DFT results

NiGaO3 [P63/mmc], +0.5% biaxial strain in the (11-20) plane by HSEsol => largest on-site spin moment 0.943 μ_B, energy relative to the unstrained structure -51.94 meV per atom, avg. in-plane stress (+ = tension) -6.448 GPa
wurtzite SiGe [P6_3mc] by r²SCAN => calculated Eg 0.7 eV [observed: Si0.5Ge0.5 (alloy, amorphous): optical gap 1.45 eV (film, hydrogenated a-Si,Ge:H, about 50 at.% Ge, glow discharge, Tauc plot)]
rock-salt TlCl [Fm-3m] by PET-OMAD-S (machine-learned potential) (remark: without LO-TO splitting) => highest-frequency Γ mode without LO–TO splitting 79 cm⁻¹ [observed: TlCl (CsCl type, Pm-3m): zone-centre TO phonon 63.7 cm⁻¹]
SiTe2 [I-42d] by PET-MAD-S 1.6 (machine-learned potential) => formation energy from the elements -0.1 eV/atom